[HSE] gallium mononitride, Li at the Ga position next to interstitial Be (Li_Ga–Beᵢ), charge +1, spin 1/2, about Cs symmetry, nucleus: Ga with 4 N at 1.89 to 2.03 Å and 1 Li at 2.28 Å, 2.03 Å from the atom with the most spin (remark: the isotropic part lacks core polarization): isotropic ⁶⁹Ga hyperfine coupling a = -91.6 MHz, axial ⁶⁹Ga hyperfine coupling b (A∥ = a + 2b) = 3.94 MHz